Within B3LYP-D4/C-PCM, the intermediate in the aqueous cleavage of the Ta-O bond of TaO(OH)2-OTaO(OH)2 (a cluster model of Ta2O5) by HF (2 further explicit waters, etchant at 1 mol/L, a path on which the metal first binds the new group; at this point: with the bond whole and a new group other than water on the metal) is found to have a Ta-O distance (bond to the leaving group) of 1.926 Å, a Ta-F distance (new bond) of 1.965 Å and an angle between the new bond and the bond to the leaving group of 92 degrees.

a ligand-transfer intermediate in the gas-phase reaction Ta(CH₃O)₅ + SiH₂Cl₂ → Ta(CH₃O)₄Cl + SiH₂ClOCH₃ (total spin 0, having both the existing and the new bonds) was studied in ωB97X-D3(BJ), where its Ta-O distance (bond that the reaction breaks) equals 2.14 Å, its Ta-O Mayer bond order (bond that the reaction breaks) equals 0.47, its Si-Cl distance (bond that the reaction breaks) equals 2.18 Å, its Si-Cl Mayer bond order (bond that the reaction breaks) equals 0.84, its Ta-Cl distance (bond that the reaction forms) equals 2.65 Å and its Ta-Cl Mayer bond order (bond that the reaction forms) equals 0.38.

Within ωB97X-D3(BJ), the reactant complex of the gas-phase protolysis Ta(CH3O)2(NH2)3 + NH3 → Ta(CH3O)(NH2)4 + CH3OH (singlet) is found to have a Ta-O distance (bond that the reaction breaks) of 1.97 Å, a Ta-O Mayer bond order (bond that the reaction breaks) of 0.96, a H-N distance (bond that the reaction breaks) of 1.01 Å, a H-N Mayer bond order (bond that the reaction breaks) of 0.95, a Ta-N distance (bond that the reaction forms) of 2.37 Å and a Ta-N Mayer bond order (bond that the reaction forms) of 0.40.